Co adatom on clean wz-ZnO(10-10), single-adatom limit by transition-state theory on r2SCAN+rVV10 (remark: this method missed its lab check on barriers; functionals disagree on its spin) → jump rate per path in the next-easiest direction after the easiest at 25 °C 1.4e-08 s⁻¹, jump rate per path in the next-easiest direction after the easiest at 100 °C 0.00018 s⁻¹, jump rate per path in the next-easiest direction after the easiest at 250 °C 9.1 s⁻¹, jump rate per path in the next-easiest direction after the easiest at 400 °C 3700 s⁻¹
Zn adatom on Rh(110) by transition-state theory on r2SCAN+rVV10 with PBEsol's prefactor (remark: this method missed its lab check on barriers; the slab's magnetism may be an artefact) → jump rate per path in the next-easiest direction after the easiest at 25 °C 4.3e-07 s⁻¹, jump rate per path in the next-easiest direction after the easiest at 100 °C 0.0028 s⁻¹, jump rate per path in the next-easiest direction after the easiest at 250 °C 61 s⁻¹, jump rate per path in the next-easiest direction after the easiest at 400 °C 16000 s⁻¹
a single Na adatom on Si(100)-(2×1), with one H on each dimer atom by transition-state theory on rev-vdW-DF2 with r2SCAN+rVV10's prefactor (remark: the same calculation in r2SCAN+rVV10 missed its lab check on barriers) → jump rate per path in the next-easiest direction after the easiest at 25 °C 820000 s⁻¹, jump rate per path in the next-easiest direction after the easiest at 100 °C 1.2e+07 s⁻¹, jump rate per path in the next-easiest direction after the easiest at 250 °C 2.6e+08 s⁻¹, jump rate per path in the next-easiest direction after the easiest at 400 °C 1.4e+09 s⁻¹
Sb adatom on Al(110) by transition-state theory on RPBE with r2SCAN+rVV10's prefactor (remark: the same calculation in r2SCAN+rVV10 missed its lab check on barriers) → jump rate per path in the next-easiest direction after the easiest at 25 °C 24 s⁻¹, jump rate per path in the next-easiest direction after the easiest at 100 °C 3400 s⁻¹, jump rate per path in the next-easiest direction after the easiest at 250 °C 990000 s⁻¹, jump rate per path in the next-easiest direction after the easiest at 400 °C 2.3e+07 s⁻¹
a single Ge adatom on Ge(100)-(2×1), with one H on each dimer atom by transition-state theory on rev-vdW-DF2 (remark: the same calculation in r2SCAN+rVV10 missed its lab check on barriers; the prefactor is assumed, and may be tenfold off) → jump rate per path in the next-easiest direction after the easiest at 25 °C 5.2e-10 s⁻¹, jump rate per path in the next-easiest direction after the easiest at 100 °C 1.8e-05 s⁻¹, jump rate per path in the next-easiest direction after the easiest at 250 °C 2.9 s⁻¹, jump rate per path in the next-easiest direction after the easiest at 400 °C 2300 s⁻¹